We ran HSE06 hybrid DFT on BiSbSeTe2 [R-3m] and found that its theoretical bandgap is 0.50 eV.
We ran HSEsol on PbTa2O6 [C2/m] and found that its bulk modulus K is 107 GPa.
When Ta3CrMo2Co3Pt3 [P-1] is calculated with DFT (PBEsol), the theoretical density is 15.34 g/cm3, the mean nearest-neighbour distance is 2.648 Å, the lattice constant a is 5.358 Å, the b lattice parameter is 5.422 Å, the c lattice constant is 6.619 Å and the mean nearest-neighbour (NN) distance of molybdenum for a coordination number of 12 is 2.715 Å.
We ran HSE06 hybrid DFT on Ca₃Al₂Te₆ [R3] (-1% (0001) biaxial strain) and found that its theoretical smallest valence-to-conduction band gap at the same k-point is 1.655 eV.
When ordered PtTe₀.₂₅S₀.₇₅ [Pm] is calculated with rVV10, the min. optical phonon freq. at Γ (imag. as negative) is 41.94 cm-1.
When CsLiMnTe2 [I-4m2] (-0.8% biaxial strain in the (001) plane) is calculated with HSEsol (remark: not the ground state), the min. optical phonon freq. at Γ (imag. as negative) is 51.87 cm-1.
We ran PET-OMat-S (machine-learned potential) on BaLa₂Zn₂ [Cmmm] (remark: without LO-TO splitting) and found that its ω_max(Γ) is 154 cm-1.
When Pt2NiAl3 [R3m] (-0.5% biaxial strain in the (11-20) plane) is calculated with DFT (PBEsol), the min. optical phonon freq. at Γ (imag. as negative) is 68.51 cm-1.